Computed values

With r²SCAN + Kubo-Greenwood on PBEsol geometries, we obtain for structurally amorphous Ir65Ti35 (melt-quenched, atoms at rest) (remark: this method missed its lab check on glasses; a learned potential made the glass) a residual resistivity of 168 μΩ cm.

Calculations on the exit-channel complex of the gas-phase WF6 + Si(OH)(OSiH3)3 → W(OH)F5 + SiF(OSiH3)3 reaction (singlet; second reactant: a molecular model of a lone silanol; surface modeled: silica) with ωB97M-V//ωB97X-D3(BJ) (remark: not checked against measurements) yield an enthalpy at 298 K relative to the separated reactants of -66.1 kJ/mol.

Calculations on Cl on C's site in 4H-SiC (P63mc) (4H polytype, hexagonal (h) C site, charge -1, no free-carrier scattering, 1e20 defects/cm³, averaged over directions) with HSE06 (partly with r²SCAN force constants) + T-matrix and Boltzmann transport (remark: the same calculation in r2SCAN missed its lab check on dopants that give free carriers; the defect's scattering is probably a little low; from a small supercell, whose images affect the defect strongly) yield a reduction of the lattice thermal conductivity at 300 K of 52 % and an added thermal resistivity at 300 K of 2.3 m K/kW.

Calculations on reacted MoO2Cl2 (split into ClMoO2 (on W) and Cl (on W)) on W(110) with half a monolayer of O adsorbed at three-fold hollows in a (2×1) pattern (coverage 0.88 per nm²) with r²SCAN on r²SCAN+rVV10 geometries (remark: other products may be lower) yield a work function with the adsorbate of 5.30 eV.

Calculations on an O atom (bonded to 2 Si at 1.61 to 1.64 Å with an angle of 145°; 3.5 Å from the defect's centre; 1.0 Å into the amorphous SiO2 from the Si0.75Ge0.25/SiO2 interface at the channel's upper face) at an O vacancy with added H and OH (charge 0; 0.2 Å into the amorphous SiO2 from the Si0.75Ge0.25/SiO2 interface at the channel's upper face) in a stack of HfO2/SiO2 on (001) Si0.75Ge0.25 coherently strained to silicon with r²SCAN ΔSCF on HSE06 geometries (remark: atoms' shifts narrowly missed their lab check; one small model of the interface; the alloy is an ordered stand-in) yield a core-level O 1s binding-energy shift (relative to the mean line inside the amorphous SiO2 on the channel's upper face without the defect) of -0.38 eV.

Calculations on the aqueous cleavage of the Si-N bond of Si(OH)3-N(CH3)SiH3 (a cluster model of SiCN) by HF (3 further explicit waters, etchant at 1 mol/L, associative path) with PBE0-D3(BJ)/SMD//B3LYP-D4 (remark: this method missed its lab check; ωB97M-V's Si-N barriers are far below those from measured etch rates) yield a Gibbs energy barrier at 25 °C (largest rise from the reactants or any minimum reached first) of 42.2 kJ/mol and a log10 of the Eyring rate per bond in s⁻¹ (25 °C, 1 mol/L of etchant) of 5.4.

Calculations on SiH2Cl2 adsorbed on Si-terminated CoSi2(111) precovered with 9.0 Cl per nm² (1.12 nm² cell) with r²SCAN+rVV10//rev-vdW-DF2 (remark: the same calculation in rev-vdW-DF2 missed its lab check on clean surfaces; the surface itself rearranges; may include a further rebuilding of the surface) yield an adsorption energy (negative if bound) of -0.28 eV and a change in adsorption energy from the clean surface (positive if weaker) of 0.08 eV.

Calculations on an Co atom dissolved interstitially in amorphous Zr2Al2O7 (Fermi level at mid-gap) with HSE06 on r²SCAN geometries (remark: not checked against measurements; a learned potential made the glass) yield a most stable charge state of 2 e.

With rev-vdW-DF2//r²SCAN+rVV10, we obtain for initially bare Au(100), after adsorbing 0.7 S per nm² (1.34 nm² cell) (remark: r2SCAN+rVV10 missed its lab check on level shifts) a work function of 5.36 eV and a change in work function from the unmodified surface of 0.05 eV.

With DD-PBE0 on HSE06 geometries, we obtain for Fe on Ga's site next to interstitial Li in wurtzite GaN (P63mc) (charge 0, spin 2, about Cs symmetry, nucleus: Fe with 4 N at 1.97 to 2.15 Å and 1 Li at 2.33 Å, part of the defect and with the most spin) a net spin on the atom (in its Voronoi cell) of 3.580 electrons.

With RPBE on rescaled r²SCAN geometries, we obtain for a freestanding 2.32-nm-thick (0001)-oriented thin film of hexagonal vanadium silicide VSi2 (P6222) (11 atomic layers, 300 K, current along [10-10]) (remark: not checked against measurements) a ballistic conductance per width of 9.90 G₀/nm, a ballistic conductance per cross-sectional area of 0.327 ×10¹⁵ S/m², a ratio to the bulk's ballistic conductance per area of 0.797, a ratio to the bulk's conductivity (at the same constant relaxation time) of 0.741 and a share of the ballistic conductance in the majority spin channel of 48 %.

With RPA+rSE@PBEsol//r²SCAN+rVV10, we obtain for Mo(CO)6 adsorbed on α-cristobalite SiO2(101) with 4.9 F per nm² (coverage 0.61 per nm², intact) (remark: not checked against measurements) an adsorption energy (negative if bound) of -0.47 eV.